When FeV3O8 in Cm is calculated with r2SCAN+U, the field gradient Vzz (Fe) is 6.51 ×10²¹ V/m² and the field gradient's asymmetry (Fe) is 0.14.